Formula & Symmetry & Case & measured & Theory & Remark & Result \\
\hline
Pd$_3$Te$_2$(100) surface & Cmcm & 3.9 Å thick & - & PBEsol & - & density of states within about 0.2 eV of the Fermi level 0.619 states/eV per atom \\
Zr3Ir & Pm-3n & - & - & r2SCAN & - & energy of formation -0.48 eV/atom \\
Ti3ZnAl2 & P4/mmm & (101) surface, 10.8 Å film & - & vdW-DF2 & - & work function 4.17 eV \\
Mg$_2$SiO$_4$ & Cmc2$_1$ & W replacing Si, on 1 of 10 sublattice sites & - & HSE06 & - & lattice constant a 2.791 Å; lattice constant b 9.421 Å; lattice constant c 9.420 Å; mean distance from the doped site to its 6 nearest neighbours 2.019 Å; change in volume per atom 2.334 % \\
YGe2TaO8 & I-4m2 & - & - & LDA & - & median energy of the optical transitions 8.425 eV \\
Zn$_5$Mg$_2$Te$_7$ & Imm2 & Al replacing Zn (site 2 of 3), on 1 of 10 sublattice sites & - & r2SCAN & doubtful & substitution energy 1.43 eV \\
In7NP6 & Cm & Sb substituting for P (site 3 of 3), 1 in 12 & - & r2SCAN+rVV10 & - & substitution energy 0.71 eV \\
Ga$_5$Zn$_3$Sr$_2$ & P$\bar{4}$m2 & neutral Ga vacancy (site 4 of 4), supercell of 30 atoms & - & HSE06 & - & density of states within about 0.4 eV of the Fermi level 0.295 states/eV per atom \\
SrScAgSSe2 & Cmcm & - & - & r2SCAN & - & lattice constant a 4.052 Å; lattice constant b 13.46 Å; lattice constant c 10.15 Å \\
SnGaMg$_5$ & P4/mmm & In replacing Ga, on 1 of 8 sublattice sites & - & HISS & doubtful & density of states within about 0.4 eV of the Fermi level 0.222 states/eV per atom \\
In$_2$Zr & - & (001)-oriented slab, thickness t ≈ 14 Å & - & PBEsol & - & density of states within about 0.2 eV of the Fermi level 0.402 states/eV per atom \\
Co$_4$NbSc & F$\bar{4}$3m & - & - & optB86b-vdW & - & density of states within about 0.4 eV of the Fermi level 1.295 states/eV per atom \\
TaTe$_4$ & C2/c & Ni replacing Ta, on 1 of 6 sublattice sites & - & r2SCAN+rVV10 & doubtful: it includes the strain energy of another functional's geometry & substitution energy 2.14 eV \\
moganite (SiO$_2$) & - & Br replacing O (site 1 of 3), on 1 of 24 sublattice sites & undoped SiO2 (phase not stated): band gap = 9.0 eV (indirect) & DD-RSH-CAM & doubtful & theoretical widest gap near the Fermi level 5.218 eV \\
Al$_4$Ga$_2$InN$_7$ & R3m & neutral Li interstitial, supercell of 42 atoms & - & r2SCAN & - & theoretical widest gap near the Fermi level 1.390 eV; theoretical gap between filled and empty levels 0.000 eV \\
Ni$_9$Co$_2$Rh & P4/mmm & Pt replacing Rh, on 1 of 4 sublattice sites & - & r2SCAN & - & density of states within about 0.4 eV of the Fermi level 1.076 states/eV per atom; spin polarisation near the Fermi level -71.00 %; net spin moment of the cell 46.66 μB; largest spin moment on one atom 2.061 μB \\
CaMgPt2Al2 & P-3m1 & (10-10) surface, 7.6 Å film & - & LDA & - & work function 4.47 eV \\
In$_3$NiY$_3$Si$_2$ & P31m & neutral Si self-interstitial, supercell of 27 atoms & - & OFR2 & - & density of states within about 0.4 eV of the Fermi level 0.468 states/eV per atom \\
ZnSe(100) surface & P4$_2$/mnm & 10.3 Å thick & ZnSe (F-43m): surface energy = 0.6 J/m² ((110) face, fracture energy, fracture experiments) & r2SCAN+D3(BJ) & - & surface energy 0.39 J/m2 \\
In$_3$Au$_2$Mg$_3$Ge & Cm & - & - & HSE06 & - & theoretical band gap 0.00 eV \\
Cu$_2$Pd$_5$AgFe & Fmm2 & - & - & MACE-MPA-0 (machine-learned potential) & - & transverse speed of sound in a polycrystal 2.217 km/s; elastic Debye temperature 303.0 K \\
Cu$_4$Sr$_4$SbAs$_3$ & I4mm & - & - & SevenNet-l3i5 (machine-learned potential) & - & volume 23.6 Å³/atom \\
SrTa2O6 & P4/mmm & Nb substituting for Ta, 1 in 8 & - & r2SCAN & - & lattice constant a 3.932 Å; lattice constant c 7.974 Å; mean distance from the doped site to its 6 nearest neighbours 1.989 Å; change in volume per atom 0.059 % \\
La4PdSn3 & Pmm2 & neutral Sn vacancy (site 3 of 3), 32-atom cell, from the pure elements & - & PBEsol & - & defect formation energy 2.27 eV \\